Computed values

[HSE06+D3(BJ)] orthorhombic ordered SnS0.5Se1.5 in Pmn21, No. 31, neutral selenium antisite on the sulfur site (Se(S)), relative to the pure elements, supercell of 24 atoms (remark: doubtful: it includes the strain energy of another functional's geometry): formation energy = 0.14 eV
[PBEsol] cubic intermetallic RhPtNiGa in F-43m, No. 216, (110) face, film thickness 6.3 Å: density of states within about 0.2 eV of the Fermi level = 1.091 states/eV per atom, spin polarisation near the Fermi level = -48.49 %, largest spin moment on one atom = 0.769 μB
[r2SCAN+D3(BJ)-ATM+SOC] Sr2MgIn7 in P-4m2, neutral Sr interstitial, 40-atom cell: density of states within about 0.4 eV of the Fermi level = 0.308 states/eV per atom
[WC] tetragonal intermetallic MgLaPd2Al in P4/nmm, No. 129, (100) face, film thickness 12.8 Å: density of states within about 0.2 eV of the Fermi level = 0.664 states/eV per atom
[HSEsol] Cs4HF2Br in Pmmm: hole mass (harmonic mean over directions) = 1.368 m_e
[r2SCAN] trigonal intermetallic Mo2CuAl9 in P312, No. 149, neutral copper antisite on the molybdenum site (Cu(Mo)) (next to 9 Al and 3 Cu), relative to the pure elements, supercell of 36 atoms: formation energy = 0.10 eV
[SevenNet-l3i5+D3(BJ) (machine-learned potential)] hexagonal Cs6AgAuO2 (cesium silver gold oxide) in P-6m2, No. 187: highest zone-centre vibration of the computed cell = 246.0 cm⁻¹, energy of mixing from Cs3AuO and Cs3AgO in the P63/mmc structure = 0.293 meV/atom
[r2SCAN] intermetallic PtCu4, (001)-cut slab, around 7 angstroms thick, outermost copper swapped out for silver: density of states within about 0.2 eV of the Fermi level = 0.319 states/eV per atom
[r2SCAN] monoclinic intermetallic Pt2CoNi3Cu6 in Cm, No. 8: density of states within about 0.4 eV of the Fermi level = 0.717 states/eV per atom, spin polarisation near the Fermi level = -44.73 %, largest spin moment on one atom = 2.087 μB, energy of mixing from PtNi2Cu3 and PtCo2Cu3 in the Amm2 structure = 2.135 meV/atom
[BLYP] Mg3PtAu2 in P4/mmm, (110) surface, 11.2 Å film (remark: doubtful: it includes the strain energy of another functional's geometry): surface energy = 0.75 J/m2
[EV93] AcScTeO6 in P312, (11-20) surface, 10.7 Å film: ionization energy = 6.10 eV
[HSE06] orthorhombic Sc2Mn2FeCo3C2 in Fmmm, No. 69: density of states within about 0.4 eV of the Fermi level = 0.210 states/eV per atom, spin polarisation near the Fermi level = 16.28 %, largest spin moment on one atom = 3.171 μB
[PBEsol] PuOs2Si2 in I4/mmm, (100) surface, 6.1 Å film: mean distance to the nearest neighbour = 2.509 Å, distance between the film's outermost nuclei = 4.193 Å, shortest distance between two atoms = 2.313 Å
[HISS] tetragonal CsMnF4 (cesium manganese fluoride) in P4/n, No. 85, nickel-on-manganese substitution (Ni(Mn)), substitution level 1/4: calculated widest gap near the Fermi level = 3.579 eV, calculated gap between filled and empty levels = 3.579 eV, net spin moment of the cell = 13 μB, largest spin moment on one atom = 3.451 μB
[r2SCAN] rhombohedral Be4SeO7 in R3, No. 146 (remark: doubtful: the cell and its end members may not have kept one structure): energy of mixing from BeO2 and BeSe2 in the Pa-3 structure = 105.8 meV/atom
[r2SCAN+D3(BJ)] trigonal HfZr4Se7Te3 in P3m1, No. 156, neutral selenium vacancy (V(Se)) (site 2 of 7), relative to the pure elements, supercell of 45 atoms: formation energy = 4.14 eV
[r2SCANh] K2NiF4-type K2ZnF4, neutral interstitial oxygen atom (O(i)), 35-atom supercell: calculated widest gap near the Fermi level = 5.303 eV, calculated gap between filled and empty levels = 5.303 eV
[HSE06] LaCo2Ga5 in Immm, (010) surface, 17.1 Å film: calculated band gap = 0.00 eV
[r2SCAN+SOC] triclinic PtSi4P4 in P1, No. 1, gallium-on-silicon substitution (Ga(Si)) (site 4 of 4), substitution level 1/16 (remark: doubtful: it includes the strain energy of another functional's geometry): substitution energy = -0.35 eV
[mBEEF] triclinic Nb3VO10 (niobium vanadium oxide) in P1, No. 1 (remark: doubtful: it includes the strain energy of another functional's geometry): energy of mixing from Nb2O5 and V2O5 in the C2/m structure = 18.38 meV/atom
[r2SCAN] Ga2Sn2Bi in I4/mmm, (101) surface, 11.2 Å film: density of states within about 0.2 eV of the Fermi level = 0.432 states/eV per atom
[r2SCAN+SOC] rhombohedral CdS (cadmium sulfide) in R3m, No. 160, neutral sulfur vacancy (V(S)) (site 2 of 4), 32-atom cell, Cd-rich growth conditions (remark: doubtful: it includes the strain energy of another functional's geometry): formation energy = 1.50 eV
[r2SCAN] tetragonal intermetallic Ag4Cu3 in I4mm, No. 107, (100) face, film thickness 7.1 Å: work function = 4.24 eV
[HSE06] intermetallic MgHfZn, (100)-cut slab, around 8 angstroms thick, outermost magnesium swapped out for calcium: calculated band gap = 0.00 eV